Simulation summary

Formula; Space group; System; Functional; Result
r-BN; R3m; +1.5% uniaxial strain along [11-20]; rev-vdW-DF2; lowest optical phonon at the zone centre (negative if imaginary) 743.4 cm⁻¹
ZrRuFeGe; F4̄3m; -; DFT (r2SCAN); energy of formation -0.4 eV per atom
hcp Ir; P6₃/mmc; +3.6% biaxial strain in the (11-20) plane; hybrid DFT (HSE06); "density of states within about 0.2 eV of the Fermi level 1.020 states/eV per atom; mean Fermi velocity 6.226 10⁵ m/s; energy relative to the unstrained cell 81.31 meV/atom; mean in-plane stress, positive in tension 24.14 GPa"
NaSr2LaSe4; P2/m; -0.5% biaxial strain in the (001) plane; DFT (r2SCAN); "longest distance from Se to its first shell of neighbours 3.148 Å; strain normal to the (001) plane 0.391 %"